Task: estimate the r2SCAN result for the (100) surface of Nb3MoCN2 (Immm) (6.5 Å film).
Answer: E_surf 1.81 J m⁻²